Computed values

| Compound | Case | Theory | Remark | Result |
|---|---|---|---|---|
| clean Si(111)-2×2 with adatoms | band of the rock of CH3 bonded to Si (mixed with the wag of SiH2 bonded to C and Si; 2 modes per cell) at the reacting site after the step SiH3CH3(g) → SiH2CH3* + H* (at an adatom and the nearest rest atom (bare Si and bare Si)), supercell cross-section 1.5 nm² | r2SCAN+rVV10 | the product may have lower forms | band composition (share of the assigned motion) 59 % |
| gas-phase unimolecular decomposition of the MoF3Cl3 cation to MoF3Cl2 + Cl⁺ | - | ωB97M-V//ωB97X-D3(BJ) | not checked against measurements | ΔE_diss(0 K) 3.67 eV |